| Formula | Case | Method | Remark | Result |
|---|---|---|---|---|
| gas-phase reaction InMe2Et → InHMe2 + C2H4 | - | r²SCAN-D4//PBE0-D3(BJ) | not checked against measurements | 298 K reaction enthalpy 102.7 kJ/mol |
| reaction Ta((CH3)3CN)(NH2)* → Ta((CH3)3CNH)(NH)* on N-terminated ε-TaN(10-11) | - | optB88-vdW//rev-vdW-DF2 | this method puts whole depositions too far uphill | reaction energy for separately adsorbed reactants and products 0.17 eV |
| cubic diamond (C) | Cl_C, charge +2, spin 1/2, about C3v symmetry, nucleus: C with 4 C at 1.48 to 1.55 Å, 1.48 Å from the atom with the most spin, mean of 3 alike | PBEsol on HSE06 geometries | - | A_iso(¹³C) -13.3 MHz; dipolar ¹³C hyperfine coupling constant T (A∥ = a_iso + 2T) 1.10 MHz; ∫(ρ↑ − ρ↓) dV over the atom's Voronoi cell 0.002 electrons |
| isolated Mo adatom on Cu(111) with 25% Al in the top layer | - | DFT-PBEsol | not checked against measurements; the added element's arrangement is assumed | activation energy for adatom hopping along the easiest direction 0.204 eV |